Simulation summary

A neutral Al-on-Ag antisite defect (next to 8 Ag and 4 Al) in AgAl intermetallic [C2/m, no. 12] (24-atom supercell, Ag-rich conditions) was studied in MACE-MPA-0 (machine-learned potential), where its defect formation enthalpy ΔH<sub>f</sub> equals 0.31 eV.
Within r²SCAN+rVV10, a vanadium-on-Zr substitution in CdI2-type zirconium(IV) telluride (1-in-9 replacement) is found to have an electronic DOS in a window of about ±0.4 eV centered on the Fermi energy of 0.309 states/eV per atom, a spin polarization ratio near the Fermi energy of 30.50 %, a net spin magnetic moment per cell of 2.091 Bohr magnetons and a highest spin moment of any atom of 2.095 Bohr magnetons.